DFT results

Calculations on Pt-site Co (Co_{Pt}) in A15 V3Pt (1/8 substitution) with PET-OMat-S (machine-learned potential) yield a substitution energy E_sub of 1.04 eV.

Calculations on Sc-site La (La_{Sc}) (site 1 of 2) in C2 In1 Sc4 Sn1 (P-6m2, hexagonal) (1/16 substitution) with mBEEF (remark: doubtful: it includes the strain energy of another functional's geometry) yield a substitution energy E_sub of 1.59 eV.

With r²SCAN, we obtain for Hg substituting for In (10-fold site) in Zn2In3 (P63/mmc) (1 in 18) (remark: doubtful) a substitution energy E_sub of 0.20 eV.

Calculations on Ni-site Cu (Cu_{Ni}) in Nb1 Ni2 Si2 (I4/mmm, tetragonal) (1/10 substitution) with DFT-LDA (remark: doubtful: it includes the strain energy of another functional's geometry) yield a substitution energy E_sub of 0.83 eV.

Calculations on Cu-site Rh (Rh_{Cu}) in stannite Cu2ZnSiTe4 (1/10 substitution) with vdW-DF (remark: doubtful: it includes the strain energy of another functional's geometry) yield a substitution energy E_sub of 1.22 eV.

With SevenNet-0 (machine-learned potential), we obtain for Si-site Sb (Sb_{Si}) in diiron silicide (P-3m1, trigonal) (1/12 substitution) a substitution energy E_sub of 2.17 eV.

Calculations on Si-site Li (Li_{Si}) in Ru2 Si1 (Pnma, orthorhombic) (1/8 substitution) with optB88-vdW (remark: doubtful: it includes the strain energy of another functional's geometry) yield a substitution energy E_sub of 2.00 eV.

With GGA-PBEsol, we obtain for N-site O (O_{N}) (next to 1 Nb, 3 Ta and 2 V) in N4 Nb1 Ta2 V1 (Pmm2, orthorhombic) (1/16 substitution) a substitution energy E_sub of -0.95 eV.

Calculations on Mo substituting for Nb in NbRu2Al (Fm-3m) (1 in 8) with r²SCAN yield a substitution energy E_sub of 1.52 eV.

Calculations on Se-site Sb (Sb_{Se}) in Cu2 O5 Sc2 Se2 Sr3 (I4/mmm, tetragonal) (1/4 substitution) with HSE (remark: doubtful: it includes the strain energy of another functional's geometry) yield a substitution energy E_sub of 2.29 eV.

Calculations on Cr-site Al (Al_{Cr}) in Co1 Cr1 Mg1 S4 (Imma, orthorhombic) (1/4 substitution) with HSE (remark: doubtful: it includes the strain energy of another functional's geometry) yield a substitution energy E_sub of -0.45 eV.

Calculations on F-site Cl (Cl_{F}) (site 1 of 2) in Cd4 F6 O1 (P42/nmc, tetragonal) (1/24 substitution) with r²SCAN yield a substitution energy E_sub of 2.71 eV.

Calculations on Nb-site Ta (Ta_{Nb}) (7-fold site) in B4 Nb3 (C2/m, monoclinic) (1/15 substitution) with r²SCAN+SOC (remark: doubtful: it includes the strain energy of another functional's geometry) yield a substitution energy E_sub of -0.02 eV.

With DFT-LDA, we obtain for Cd-site Zn (Zn_{Cd}) in B2 Cd1 Ge1 O6 (R-3, rhombohedral) (1/4 substitution) (remark: doubtful: it includes the strain energy of another functional's geometry) a substitution energy E_sub of -0.26 eV.

With HSE, we obtain for Ag-site Li (Li_{Ag}) in Ag1 Pt2 Sc1 (I4/mmm, tetragonal) (1/8 substitution) a substitution energy E_sub of -0.74 eV.

With r²SCAN-L, we obtain for Cu-site Te (Te_{Cu}) in stannite copper zinc germanium selenide (I-42m, tetragonal) (1/10 substitution) (remark: doubtful: it includes the strain energy of another functional's geometry) a substitution energy E_sub of 2.47 eV.

With PET-OMat-S (machine-learned potential), we obtain for Se-site Mg (Mg_{Se}) (site 2 of 2) in epsilon-gallium selenide (1/16 substitution) (remark: doubtful: it includes the strain energy of another functional's geometry) a substitution energy E_sub of 2.54 eV.

With PET-OMAD-S (machine-learned potential), we obtain for K-site Ca (Ca_{K}) (12-fold site) in Ruddlesden-Popper K3Zn2F7 (1/6 substitution) a substitution energy E_sub of -0.57 eV.

Calculations on Cu-site Cd (Cd_{Cu}) in Cu2 Ge1 Mg1 Te4 (I-42m, tetragonal) (1/8 substitution) with SevenNet-0 (machine-learned potential) yield a substitution energy E_sub of -0.62 eV.

With GGA-PBEsol, we obtain for Sn-site Hf (Hf_{Sn}) in rhombohedral cadmium metastannate (1/8 substitution) a substitution energy E_sub of -4.95 eV.

Calculations on P substituting for B in LaIr4B4 (P42/n) (1 in 16) with r²SCAN+SOC (remark: doubtful: it includes the strain energy of another functional's geometry) yield a substitution energy E_sub of 0.54 eV.

Calculations on Cl substituting for S in NbMo3SSe7 (P3m1) (1 in 4) with rVV10 yield a substitution energy E_sub of 0.65 eV.

With r²SCAN+D3(BJ)-ATM, we obtain for I-site S (S_{I}) in Br1 I1 Nb1 Se2 (P-1, triclinic) (1/6 substitution) a substitution energy E_sub of 0.87 eV.

Calculations on Te-site P (P_{Te}) in Mo3 Se6 Te2 W1 (P-6m2, hexagonal) (1/6 substitution) with HSE06+D3(BJ) (remark: doubtful: it includes the strain energy of another functional's geometry) yield a substitution energy E_sub of 0.35 eV.